Calculated properties

HSE06 run on an O vacancy near the interface of monoclinic HfO2(001) on amorphous SiO2, 0.6 Å into the amorphous SiO2 from interface 1 (remark: one site in one model; shallow levels aren't counted) finished: stable charge q for E_F at the VBM of monoclinic HfO₂ = 2 e, most stable charge state with the Fermi level at the conduction-band minimum of monoclinic HfO₂ = -1 e
r2SCAN+rVV10 run on (101) surface of α-cristobalite SiO₂ with 4.9 Q³ silanols/nm², band of the C-C stretch of CH bonded to two C and Ru (mixed with the bend of CH bonded to two C and Ru; the lower in wavenumber of 2 such; 2 modes per cell) at the reacting site before the step O-Ru(EtCp)* + N2H4 → O-Ru(NHNH2)* + EtCpH (earlier: Ru(EtCp)(dmpd) binds at O-H and loses dmpd as Hdmpd; dmpd = 2,4-dimethylpentadienyl), 1.6 nm² surface cell (remark: such values missed their lab check in r2SCAN+rVV10) finished: intensity-weighted average harmonic wavenumber = 1381 1/cm, harmonic freq. (deuterated, H → D) = 1338 1/cm
RPBE ΔSCF on r2SCAN+rVV10 geometries run on bare Cu(111), Al atom (bonded to O and 2 C, and to 2 Cu of the surface) of intact adsorbed AlMe2(OiPr), coverage 0.67 per nm² (remark: not checked against measurements) finished: core-level Al 2p3/2 binding-energy shift (relative to Al bonded to O and 2 C in gaseous AlMe2(OiPr), after adding the adsorbate-free surface's work function) = -2.37 eV
r2SCAN ΔSCF on r2SCAN+rVV10 geometries run on clean Cu₂O(111) surface, O atom (bonded to C; one of 5 alike) of intact adsorbed Mo(CO)6, surface coverage 0.81 nm⁻² (remark: not checked against measurements; another termination may be more stable; the surface is metastable, as it has a lower form; partly dissociated, with a bond stretched by over 18%; includes a rearrangement of the slab; a bond of the surface opens; less sure, as electrons probably drifted into a level that the hole pulls down) finished: ΔE_B(O 1s) vs. O bonded to C in gas-phase molybdenum hexacarbonyl = -1.44 eV, final-state (screening) part of the O 1s shift (relative to O bonded to C in gaseous hexacarbonylmolybdenum) = -1.66 eV
r²SCAN run on amorphous In-Ga-Zn oxide (In:Ga:Zn = 2:3:1), O atom (bonded to 2 In and 2 Ga; 3.42 Å from the defect) at an O vacancy with one H 5.5 Å away (charge +1; as H on metal; the missing O was bonded to 1 In and 2 Ga; the metals nearest to the vacant site are Ga at 1.8 Å, Ga at 2.1 Å, In at 2.3 Å, Ga at 2.8 Å and Ga at 3.3 Å) (remark: such values missed their lab check; a learned potential made the glass) finished: C_Q (e²qQ/h) of ¹⁷O = -1.48 MHz, quadrupolar asymmetry parameter η_Q = 0.06
optB88-vdW//rev-vdW-DF2 run on CH₃CHCH₂* → CH₃CCH₂* + H* step on the (101) face of Al/Cu-terminated θ-CuAl₂ (remark: the same calculation in rev-vdW-DF2 missed its lab check) finished: E_TS − E_IS, with the adsorbed reactant as initial state = 1.20 eV, transition-state energy relative to the gas-phase reactant = 0.73 eV
LC-ωPBE-D3(BJ)/SMD//B3LYP-D4 run on reaction HF + Si(OH)₃(SiH₂PH₂) → SiF(OH)₃ + SiH₃(PH₂) in aqueous solution, un-ionized molecules at 1 M in pure water, without explicit solvation (remark: checked against only a few measurements; the continuum hydrates HF too weakly) finished: ΔG at 25 °C = -146.0 kJ mol⁻¹
HISS run on SiO₂ on (001)-oriented Si (structure model 3), Si dangling bond (backed by three Si, a centre of the Pb family) near the interface, 0.9 Å into the Si from interface 1, total charge 0, reaction: Si-H + H′2 → Si-H′ + HH′ (remark: one path at one site in one model; the same calculation in HSE06 missed its lab check) finished: forward energy barrier = 2.79 eV, reverse barrier = 2.66 eV, reaction energy (negative = exothermic) = 0.12 eV
r2SCAN+rVV10//rev-vdW-DF2 run on Rh(CH₂CHCH₂)(CO)₂* dissociation into Rh(CH₂CHCH₂)(CO)* and CO* on Rh(100) (remark: the same calculation in rev-vdW-DF2 missed its lab check; it probably has a faster way to split) finished: E_TS − E_IS, with the adsorbed reactant as initial state = 0.14 eV, transition-state energy relative to the gas-phase reactant = -4.22 eV
DD-PBE0 on HSE06 geometries run on monoclinic Ga₂O₃, pair made of Ga-site Zr and Ga-site Zn, charge +1, spin 1/2, on the Ga site with 4 O at a mean 1.84 Å and the Ga site with 6 O at a mean 2.00 Å, about C1 symmetry, nucleus: Ga with 4 O at 1.83 to 1.88 Å, 3.25 Å from the atom with the most spin finished: ⁶⁹Ga quadrupole coupling constant = 20.6 MHz, net unpaired spin inside the atomic Voronoi polyhedron = -0.003 electrons
HSE06 run on Si, pair made of H in an interstitial position and substitutional Ag, charge 0, spin 1, about C3v symmetry, nucleus: Si with 4 Si at 2.34 to 2.36 Å, 5.81 Å from the atom with the most spin, mean of 3 alike (remark: not fully relaxed; the isotropic part lacks core polarization) finished: smallest-magnitude principal value of the ²⁹Si hyperfine tensor = -2.95 MHz, ²⁹Si principal hyperfine coupling constant (intermediate in magnitude) = -3.10 MHz, ²⁹Si HF tensor principal value A_ii (largest in magnitude) = -5.09 MHz
DD-RSH-CAM run on Ga7AlAs8 (F-43m), Ge on As's site, an ordered alloy, on the 16e site with 4 Ga neighbours at a mean 2.46 Å (remark: spin-orbit coupling matters here, and is left out; may be too deep; this method missed its lab check) finished: ε(0/−1) − E_v = 0.25 eV, E_c − ε(0/−1) = 1.46 eV
r2SCAN+rVV10 run on porous OSG low-k dielectric (SiCOH) with Si:CH3 = 3:2 (represented by Si₂₇C₁₈O₄₅H₅₄), reaction Si-O + CH3OH → Si-OCH3 + H-O of one molecule with one Si-O bond, one typical bond, r = 1.62 Å, θ(Si–O–Si) = 139°, nearest neighbors of attacked Si: 3 O and 1 C, of leaving O: 2 Si (remark: barely checked against measurements; the glass is a bond-switching model; probably about 0.2 eV too low, to judge by coupled cluster on molecules) finished: reaction barrier measured from the free molecule and the empty glass = 1.48 eV, barrier height from the molecule's lowest-energy configuration adjacent to the bond = 1.92 eV
r2SCAN molecular dynamics run on non-crystalline HfO₂ bearing 6.7 OH nm⁻², then with Cl in place of OH at 3.3 nm⁻², recoil ejection of Hf from the surface, Hf given 15.57 eV along the outward surface normal, 5 Hf-O and 2 Hf-Cl bonds to the rest of the surface, Δz = 3.39 Å below the highest atom, 1.19 nm² cell, 0 K, single run (remark: may be off, as the trajectory didn't conserve energy well; a learned potential made the glass) finished: HfCl₂(OH)₂ exit angle relative to the normal as it clears the surface = 9 °, in-plane centre-of-mass kinetic energy of the HfCl₂(OH)₂ group as it comes free = 0.03 eV, kinetic energy of HfCl₂(OH)₂ in its center-of-mass frame as it clears the surface = 2.49 eV, slab kinetic energy as HfCl₂(OH)₂ clears the surface = 2.54 eV, maximum atomic displacement in the slab as the HfCl₂(OH)₂ clears the surface = 1.58 Å
r2SCAN+rVV10 run on bare anatase TiO2(101), F atom (bonded to C, and to Ti of the surface; one of 2 alike) of intact adsorbed hexafluorobutadiene, coverage 0.86 per nm² (remark: at best metastable, as a reacted form is lower) finished: bond length d(F-C) = 1.38 Å, F–Ti(surf) bond length = 2.40 Å, Δz above the uppermost heavy atom of the adsorbate-free surface = 1.4 Å
HISS run on Si₀.₇₅Ge₀.₂₅(001)/SiO₂ interface with Si₀.₇₅Ge₀.₂₅ pseudomorphically strained to Si, Si dangling bond (backed by two Si and one Ge, a centre of the Pb family) with added S near the interface, 0.9 Å from interface 1 on the Si₀.₇₅Ge₀.₂₅ side (remark: one site in one model; a lower structure may be missing; the passivant also bonds to other atoms; the defect moves or rebonds away from this site; the same calculation in HSE06 missed its lab check) finished: +1/0 CTL relative to the Si₀.₇₅Ge₀.₂₅ VBM = 0.25 eV
HSE06 on r2SCAN+rVV10 geometries run on polar orthorhombic (Pca21) HfO2 with Gd on 6.25% of the cation sites and compensating vacancies on 1.56% of the O sites, (001) film at +2% biaxial strain, one quasi-random Hf30Gd2O63 cell, uniform polarization reversal with oxygen crossing the cation planes, through Pbcm (remark: not checked against measurements) finished: barrier height for polarization switching = 198.7 meV per formula unit
LAK on r2SCAN geometries run on Zn-doped GaSb (F-43m, 5.5×10²⁰ cm⁻³, 3.12% of Ga sites substituted), ordered doping with neutral centers, lattice parameters constrained to undoped r2SCAN+rVV10 values, excluding spin-orbit coupling (remark: not checked against measurements) finished: Fermi level depth below the valence band maximum (undoped host, rigid-band approximation, same hole concentration) = 0.255 eV, rigid-band density of states at the Fermi level of the undoped host at the same hole concentration = 3.4e+21 per eV per cm³
PBEsol on r2SCAN geometries run on MoSi2 (I4/mmm), dissolved Nb, rich limits set by the pure elements or spontaneous vacancies, ignoring other compounds (remark: the same calculation in r2SCAN missed its lab check; may not be converged with the cell's size; this route is in doubt) finished: activation energy for Mo-vacancy-mediated diffusion at equilibrium under Mo-rich conditions, referenced to the most stable site = 10.05 eV, equilibrium E_a for Mo-vacancy-assisted diffusion from the ground-state site, Si-rich = 8.24 eV
LAK on r2SCAN geometries run on amorphous GaZnO_x (Ga/Zn = 5/1), O atom (bonded to 2 Ga and 1 Zn; 3.00 Å from the defect) at an O vacancy with one H 2.1 Å away (charge -1; as H on metal; the missing O was bonded to 3 Ga; the metals nearest to the vacant site are Ga at 1.5 Å, Ga at 1.7 Å, Ga at 2.5 Å, Ga at 3.5 Å and Zn at 3.5 Å) (remark: such values missed their lab check; a learned potential made the glass; metals trap two of the electrons) finished: C_Q (e²qQ/h) of ¹⁷O = 2.24 MHz
RPBE//r2SCAN+rVV10 run on clean InP(111)A-2×2, reaction Ga(CH3)3(g) → Ga(CH3)2* + CH3* (dissociative adsorption; Ga(CH3)2 goes to the P atom and CH3 to the In atom) at two bonded surface atoms (bare In and bare P), 1.80 nm² cell (remark: not checked against measurements) finished: ΔE_ads before reaction (negative if bound) = 0.21 eV, E(product) − E(separated reactants) = -0.22 eV
r²SCAN run on amorphous indium gallium zinc oxide with an atomic ratio of In:Ga:Zn = 1:4:1, O atom (bonded to 1 In, 1 Ga and 1 Zn; to 1 In, 2 Ga and 1 Zn without the defect; 3.85 Å from the defect) at interstitial H (charge -1; as a hydroxyl; nearest metals Ga at 2.5 Å, In at 2.7 Å, In at 2.8 Å, In at 3.2 Å and Ga at 3.2 Å) (remark: such values missed their lab check; a learned potential made the glass; metals trap two of the electrons, and in HSE06 such forms are almost never as stable as charge +1; the sign means little, as η is near 1) finished: C_Q (e²qQ/h) of ¹⁷O = 4.81 MHz, quadrupolar asymmetry parameter η_Q = 0.96
LDA run on ZrSSe(Se-Zr-S)/HfSe₂ in AbC AbC stacking, ZrSSe on top and its atoms listed from the bottom, stacking order: bottom → top, anions: uppercase, in-plane lattices: strained to match (remark: not checked against measurements; rough, as the gap is nearly or fully closed) finished: vdW gap d_vdW (atomic plane to atomic plane) = 2.823 Å, Δφ (electrostatic potential in vacuum, above minus below) = 2.9 mV, wavenumber of the rigid-layer shear mode = 20.7 1/cm, interlayer breathing mode of rigid layers = 37.5 1/cm
HSE06 run on near-interface V_Ga at Al₂O₃/Ga-terminated GaAs(001), 9.0 Å into the GaAs from interface 2, the lower cation-terminated (001) face of GaAs against Al2O3, at a site bonded to 4 As (remark: one site in one model; the defect moves or rebonds away from this site; not converged with the cell's size; this method missed its lab check; includes rebonding) finished: ΔQ (+1/-2) = 20.3 amu^½ Å
LAK on r2SCAN geometries run on amorphous GaZnO_x (Ga/Zn = 1/1), O atom (bonded to 2 Ga and 1 Zn; 2.96 Å from the defect) at an O vacancy holding one H (charge -1; as H on metal; the missing O was bonded to 1 Ga and 3 Zn; nearest metals Ga at 1.8 Å, Zn at 2.6 Å, Zn at 2.6 Å, Zn at 2.7 Å and Ga at 2.8 Å) (remark: such values missed their lab check; a learned potential made the glass; metals trap two of the electrons; includes a lasting rearrangement of the glass) finished: C_Q (e²qQ/h) of ¹⁷O = 5.56 MHz
PBEsol + Landauer transport run on Mn substituting for Ru at the Σ5 (210)[001] symmetric tilt grain boundary in CsCl-type RuAl, 2.51 solute atoms per nm² (remark: the same calculation in r2SCAN missed its lab check on pure metals' clean boundaries; what a magnetic solute adds depends strongly on the functional; may not be converged) finished: RA_↑ = 3.93 fΩ m², RA of the spin-down channel alone = 4.19 fΩ m²
PBEsol at r2SCAN's lattice run on CdTe, pair made of Te-site P and Cd-site Ag, charge -1, C3v symmetry, local vibrational mode: the highest of 2, 2-fold degenerate finished: harmonic mode frequency ω (64-site supercell, Brillouin zone sampled at one point) = 287 1/cm
r2SCAN+rVV10 run on Sn(NMe2)4 adsorbed on bare hexagonal La2O3(0001), coverage 0.83 per nm², intact finished: shortest N-La bond length between adsorbate and surface = 2.75 Å, shortest Sn-O bond length between adsorbate and surface = 2.13 Å, largest Δd(Sn-N) on adsorption = 0.108 Å, largest Δd(C-N) on adsorption = 0.017 Å, largest Δd(C-H) on adsorption = -0.013 Å
G0W0@ωB97X-D3(BJ)//ωB97X-D3(BJ) run on gaseous AsO(OH), name: hydroxooxoarsenic finished: binding energy of occupied level 7, counted from the highest, with levels of like energy grouped = 20.0 eV
optB88-vdW//rev-vdW-DF2 run on reaction (EtCp)* → cyclo[C(CHCH3)CHCHCHCH]* + H* on Ni/Si-terminated NiSi(010) (axes b < a < c) (remark: not checked against measurements) finished: energy change of the surface reaction, each species adsorbed on its own = -0.46 eV
r2SCAN+rVV10 run on RuCp2 adsorbed on bare rutile GeO2(110), adsorbed without dissociation, 0.93/nm² (remark: not checked against measurements; depends on the slab's thickness) finished: adsorbate binding energy E_b (more negative = stronger binding) = -1.12 eV
optB88-vdW on rev-vdW-DF2 geometries run on bare (001) surface of the monoclinic polymorph of ZrO₂, ordered monolayer of the amine C6H7N (R-NH2 → RNH2*, R = phenyl) (remark: not checked against measurements; the surface may rebuild to a lower form; a small difference, which magnifies errors; at one density or more, includes a rearrangement of the surface) finished: reaction energy per additional molecule as coverage goes from 2.48 to 3.73 nm⁻² (negative if favourable) = -1.7 eV